Computed values

| formula | functional | log10 of the forward rate constant in s⁻¹ (200 °C) | log10 of the forward rate constant in s⁻¹ (300 °C) | log10 of the forward rate constant in s⁻¹ (400 °C) | log10 of the backward rate constant in s⁻¹ (300 °C, per site at unit coverages) |
|---|---|---|---|---|---|
| surface reaction HCO* → CH* + O* on the Ni-terminated δ-Ni2Si(100) surface (axes b < a < c) | harmonic transition-state theory on RPBE//rev-vdW-DF2 | 0.3 | 2.5 | 4.0 | 3.2 |